Simulation summary

crystal, theory, remark, result
glassy Ta0.66Ge0.17Ti0.17O2.33, r2SCAN+rVV10, a learned potential made the glass, ρ 6.461 g/cm^3; tensile modulus 85.9 GPa; mean cationic coordination number ⟨CN⟩ 5.30; mean bond length ⟨d⟩ 1.919 Å; formation energy per atom -2.86 eV per atom
a-Co63Fe24Ta6Y7, r2SCAN meta-GGA, a learned potential made the glass, ρ 8.723 g/cm^3; mean coordination number (MCN) 12.4; mean bond length ⟨d⟩ 2.629 Å; formation energy per atom 0.0507 eV per atom